Simulation summary

r2SCAN predicts that an O atom (bonded to 2 In and 1 Zn; 3.25 Å from the defect) at an O vacancy (charge 0; the missing O was bonded to 2 In, 1 Ga and 1 Zn; nearest metals Ga at 1.4 Å, In at 2.0 Å, Zn at 2.5 Å, In at 2.7 Å and Zn at 3.2 Å) in InGaZnO$_{4}$ in the amorphous state (remark: not checked against measurements; a learned potential made the glass; with the core hole its sign may differ) has an O 1s XPS binding energy shift (initial-state approximation) referenced to the mean of all O sites in the defect-free film of -0.27 eV and an initial-state O 1s core-level shift (CLS) from the same atom's binding energy in the pristine structure of 0.02 eV.